Calculated properties

Q: What does HISS give for neutral antisite Hf on the Ti sublattice (Hf_Ti) in a sheet of Hf2TiSe6 (36-atom supercell)?
A: The electron affinity is 5.0 eV.

Task: estimate the r²SCAN+rVV10 result for a neutral Cd vacancy (V_Cd) in CdRhF6 [R-3] (32-atom supercell).
Answer: cell spin magnetic moment 6 μ_B and max. atomic spin moment m_s 0.911 μ_B

Task: estimate the HSE06 result for Ag2SiAs2 [I-42d].
Answer: formation energy -0.1 eV per atom

Task: estimate the HSE06 result for Ti2Pd2GaBi(110) surface [I-42d] (6.5-Å-thick slab) (remark: doubtful: the run may have ended in a false, metastable or unconverged electronic or spin state).
Answer: electron work function 4.1 eV

Task: estimate the PBEsol result for RuNiSi(100) surface [Pnma] (8.2-Å-thick slab).
Answer: electron work function 4.4 eV

Task: estimate the WC result for AuAg(11-20) surface [P-6m2] (7.1-Å-thick slab) (remark: doubtful: it includes the strain energy of another functional's geometry).
Answer: specific surface energy 1.3 J/m2

Q: What does r²SCAN+rVV10 give for TiWCr2N2(110) surface [P4mm] (4.1-Å-thick slab)?
A: The specific surface energy is 2.4 J/m2.

Q: What does HSE06 give for Pb substituting for Ge (Pb_Ge) in Cd2GeAs4 [Pnma] (1-in-4 replacement) (remark: doubtful: it includes the strain energy of another functional's geometry)?
A: The energy of substitution is 0.7 eV.

Task: estimate the PBEsol result for the (110) surface of CoPtNi2Al4 [P4mm] (6.1 Å film).
Answer: N(E) within ~0.2 eV of E_F 0.519 states/eV per atom, spin polarization around the Fermi energy -9.19 % and max. atomic spin moment m_s 0.436 μ_B

Task: estimate the PBEsol result for europium hydride bromide(100) surface [P4/nmm] (10.1-Å-thick slab).
Answer: IP 2.4 eV

Q: What does LDA give for Fe substituting for Ir (Fe_Ir) (next to 6 Al, 4 Ir, 2 Ru and 2 Ti) in Ti2Ru3Ir3Al4 [Imm2] (1-in-6 replacement) (remark: doubtful: it includes the strain energy of another functional's geometry)?
A: The energy of substitution is 1.2 eV.

Task: estimate the r2SCAN result for Ti3Ga [Pm-3m] (remark: doubtful).
Answer: average v_F 2.099 10⁵ m/s

Task: estimate the r²SCAN+D3(BJ)-ATM result for Sc2BiSbSe6 [Cm].
Answer: average electron effective mass 0.61 m_e

Q: What does WC give for a neutral Se-on-Te antisite (site 1 of 3) in Pb6SSe2Te3 [P3m1] (36-atom cell) (remark: doubtful: the cells may differ in a second way, such as a distortion that only some of them made, so their differences needn't come from the stated change)?
A: The calculated largest energy gap near the Fermi level is 0.612 eV and the calculated HOMO-LUMO gap is 0.612 eV.

Task: estimate the AM05 result for Ga5AlN2As4 [Cm] (remark: doubtful: it includes the strain energy of another functional's geometry).
Answer: formation energy -0.3 eV per atom

Q: What does MACE-MPA-0 (machine-learned potential) give for AgAl7 [R-3m]?
A: The minimum optical phonon frequency ω_min at the Γ point (imaginary modes negative) is 44.68 cm^-1.